{"compound": "NiCo2Mn", "space_group": "No. 123", "method": "r²SCAN", "remark": "doubtful: it relaxed to a cell whose proportions differ from the given one's by over 8%", "density of states within about 0.2 eV of the Fermi energy [states/eV per atom]": 0.848, "average electron speed at the Fermi level [10⁵ m/s]": 3.403, "spin polarisation near the Fermi level [%]": -56.76, "C11 [GPa]": 141.8, "C12 [GPa]": 245.2, "C13 [GPa]": 135.8}